Simulation summary

Q: What does DFT-r2SCAN give for an O atom (bonded to 1 In, 1 Ga and 1 Zn at 1.83 to 2.05 Å) (the higher in coupling of 2 such) in amorphous InGaZnO4 of low density (5.24 g/cm³) (defect-free, quenched sample 7) (remark: such values missed their lab check; a learned potential made the glass)?
A: The NQCC C_Q for ¹⁷O is 4.79 MHz and the η_Q is 0.62.